DFT results

With PET-OMat-S (machine-learned potential), we obtain for Hf2Zr3CN4 (I4mm) a G_H of 144.3 GPa, a VRH Young's modulus of 359.6 GPa, an elastic modulus C11 of 420.4 GPa, an elastic modulus C12 of 179.2 GPa, an elastic modulus C13 of 108.0 GPa and an elastic modulus C33 of 494.8 GPa. With PW91, we obtain for cubic perovskite SrFeO3 (Pm-3m) (ferromagnetic (001) planes stacked antiferromagnetically) a DOS within ~0.4 eV of E_F of 0.278 states/eV per atom and a largest local magnetic moment (spin contribution) of 2.889 μB. When SrFeO3 (cubic perovskite, Pm-3m) is measured, the ordered moment is 2.7 μB (for Fe, spiral order, near-stoichiometric oxygen). Calculations on 2H-MoTe2 (P63/mmc) ((0001)-plane biaxial strain: -1.5%) with optB88-vdW (remark: doubtful) yield a hole effective mass (harmonic mean over directions) of 0.833 mₑ. Calculations on AlSi2NbO8 (I-4m2) with MACE-MPA-0+D3(BJ) (machine-learned potential) yield an elastic modulus C44 of 8.64 GPa and a Poisson's ratio ν_H in the Hill approximation of 0.435. With DFT-PBEsol, we obtain for LaLuAl2O6 (I-42m) (+2% biaxial strain in the (001) plane) (remark: doubtful) a hole effective mass (harmonic mean over directions) of 1.148 mₑ. Calculations on Mo2MnSi (molybdenum manganese silicide) (Fm-3m) with MACE-MPA-0 (machine-learned potential) (remark: not the ground state) yield a formation enthalpy of -0.15 eV atom⁻¹. With DFT-PBEsol, we obtain for Rb4LiF5 (rubidium lithium fluoride) (R-3m) a D_calc of 3.868 g/cc, an average nearest-neighbor distance ⟨d_NN⟩ of 2.645 angstrom, an a-axis lattice constant of 3.745 angstrom, a c lattice constant of 47.07 angstrom and a mean bond length between the Rb site and its 6 nearest neighbours of 2.753 angstrom. Calculations on AgLuS2 (silver lutetium sulfide) (R-3m) with revTPSS yield an electron effective mass of 0.52 mₑ. With r2SCAN+rVV10, we obtain for 2H-WTe2 a computed E_gap of 0.97 eV. When WTe2 (1T', 6-layer polytype) is measured, the band gap is 0.06 eV (quantum spin Hall monolayer on bilayer graphene/6H-SiC, ARPES). Calculations on PdNi6CuIn4 (Pmm2) with PET-OMat-S (machine-learned potential) (remark: without LO-TO splitting) yield a top zone-centre optical mode of 269 cm^-1. With PET-MAD-S 1.6 (machine-learned potential), we obtain for intermetallic TaNbMo3 (Cm) (+2% axial strain in the [010] direction) an average volume per atom of 16.7 Å3/atom. Calculations on zinc blende SiGe with DFT-HSE06 yield a computed E_gap of 1.25 eV. Measurements on Si0.5Ge0.5 (alloy, amorphous) find an optical gap of 1.45 eV (film, hydrogenated a-Si,Ge:H, about 50 at.% Ge, glow discharge, Tauc plot). Calculations on ZrNiSi2 (Pmn21) (-1.5% biaxial strain in the (010) plane) with DFT-PBEsol yield a longest Ni bond length in the first coordination shell of 2.591 angstrom and a lattice strain perpendicular to the (010) planes of 1.667 %. Calculations on Cr2OSI2 (Pmm2) with rev-vdW-DF2 yield a magnetic moment per atom of 1.00 μB/atom. Calculations on MgLu2O4 (magnesium lutetium oxide) (I4/mmm) (external pressure of 3 GPa) with MACE-MPA-0+D3(BJ) (machine-learned potential) yield a lowest zone-center optical phonon frequency (negative if imaginary) of -112.3 cm^-1. Calculations on Ge2Si4C (Cm) ((010)-plane biaxial strain: -1%) with DFT (LDA) yield an average volume per atom of 16.8 Å3/atom. Calculations on intermetallic HfNb5 (P2/m) with DFT-PBEsol yield a DOS within ~0.2 eV of E_F of 1.435 states/eV per atom. With PET-MAD-S 1.6 (machine-learned potential), we obtain for VSiC2 (R3m) a lowest zone-center optical phonon frequency (negative if imaginary) of 204.3 cm^-1. Calculations on a 2D sheet of Bi2S3 (bismuth sulfide) with HSE06@PBE yield a computed E_gap of 1.69 eV. With DFT-PBE, we obtain for WGeO4 (P213) an average volume per atom of 18.7 Å3/atom. With AM05, we obtain for Ti3CN2 (C2/m) a DOS within ~0.4 eV of E_F of 0.354 states/eV per atom. With MACE-MPA-0 (machine-learned potential), we obtain for PbCdSeTe (R3m) (external pressure of 1.5 GPa) an average volume per atom of 28.4 Å3/atom. With DFT-PBE, we obtain for Y2Sc2AlIn3N8 (P2) (+0.75% axial strain in the [001] direction) an energy difference ΔE with respect to the unstrained lattice of 0.601 meV per atom and an applied uniaxial stress (σ > 0 for tension) of 2.015 GPa. With HSE06@PBE, we obtain for K3ZnH5 (potassium zinc hydride) (I4/mcm) ((001)-plane biaxial strain: -1.5%) a computed E_gap of 4.80 eV. With MACE-MPA-0 (machine-learned potential), we obtain for Mn2Fe3Ni5 (P2/m) a G_H of 82.70 GPa, a VRH Young's modulus of 210.2 GPa, a Poisson's ratio ν_H in the Hill approximation of 0.271, an aggregate compressional wave velocity V_P of 5.669 km s⁻¹, a v_t (polycrystal) of 3.178 km s⁻¹ and a Debye temperature Θ_D from the average sound velocity of 465.5 K. With DFT (LDA), we obtain for HfSiO4 (R-3m) a computed E_gap of 4.71 eV. As measured, HfSiO4 (amorphous) has a band gap of 6.0 eV. With HSE06@PBE, we obtain for TaNbO5 (tantalum niobium oxide) (Pm) ((001)-plane biaxial strain: +1%) a computed min. direct gap of 4.041 eV. Calculations on CsPbBr3 (Amm2) with SCAN (remark: doubtful: it includes the strain energy of another functional's geometry) yield a formation enthalpy of -1.55 eV atom⁻¹. With DFT-PBEsol, we obtain for Pb5Sn5S6Te4 (Cm) (+1.2% biaxial strain in the (100) plane) (remark: doubtful: the gap is so narrow that the bands may be crossed or inverted) a computed E_gap of 0.05 eV. Calculations on LaNbO4 (P2/c) (on the lattice of YNbO4) with DFT-r2SCAN yield a G_H of 72.12 GPa, a VRH Young's modulus of 195.8 GPa, a Poisson's ratio ν_H in the Hill approximation of 0.357, an aggregate compressional wave velocity V_P of 6.958 km s⁻¹ and a v_t (polycrystal) of 3.281 km s⁻¹. With WC, we obtain for intermetallic MnCo2 (Fd-3m) a magnetic moment per atom of 2.19 μB/atom. With DFT-PBEsol, we obtain for SnGeO4 (Cmmm) a computed min. direct gap of 0.928 eV.